DFT results

| formula | system | method | remark | result |
|---|---|---|---|---|
| Ru(EtCp)2 adsorbed on bare Rh(111) | coverage 1.01 per nm², intact | r2SCAN+rVV10 | partly dissociated, with a bond stretched by over 18% | Q<sub>Bader</sub>(adsorbate), net 0.00 e |
| atomic I adsorbed on Si-terminated tetragonal WSi<sub>2</sub>(112) precovered with 9.6 CO per nm² | 1.24 nm² cell | rev-vdW-DF2 | the surface itself rearranges; the layer rearranges into a lower form than its reference; the layer has a lower arrangement that the search missed; the search may have missed a lower arrangement of the layer; may include a further rebuilding of the surface; the layer is metastable | adsorbate net charge from Bader charge analysis -0.41 e; ΔΦ (after minus before adsorption) -0.05 eV; harmonic ν<sub>max</sub> of the adsorbate 141 1/cm |
| hexafluoroacetylacetone (enol) adsorbed on Si(100)-(2×1), with one NH2 and one H on each dimer, and every NH2 on the same side of the row | coverage 0.85 per nm², intact | r2SCAN+rVV10 | at best metastable, as a reacted form is lower in r2SCAN+rVV10 | Q<sub>Bader</sub>(adsorbate), net -0.09 e; adsorbate-induced shift of the vacuum level 0.20 eV |
| MoF<sub>6</sub> adsorbed on the Si-terminated Mo<sub>3</sub>Si(110) surface pre-covered by 7.4 Cl nm⁻² | 1.35 nm² cell | rev-vdW-DF2 | the layer rearranges into a higher form than its reference, and a lower one may exist | adsorbate net charge from Bader charge analysis -1.11 e; ΔΦ (after minus before adsorption) 0.39 eV; harmonic ν<sub>max</sub> of the adsorbate 690 1/cm |
| RuCp2 adsorbed on Ru(10-15) precovered with 8.9 CO per nm² | 1.69 nm² cell | rev-vdW-DF2 | an adsorbate's ring lies on the surface, and has nearly left its metal | adsorbate net charge from Bader charge analysis 0.05 e; ΔΦ (after minus before adsorption) -1.02 eV; harmonic ν<sub>max</sub> of the adsorbate 3164 1/cm |
| CCHCHCHCO on the (100) surface of iridium | - | rev-vdW-DF2 | - | adsorbate net charge from Bader charge analysis -0.58 e; work-function difference between the surface with and without the adsorbate, one adsorbate per 1.19 nm² -0.28 eV; harmonic ν<sub>max</sub> of the adsorbate 2989 1/cm |